compound  case  method  CBM depth below vacuum [eV]
2H-tungsten(IV) telluride  2D slab, number of layers: 3  HSE06@PBE  3.4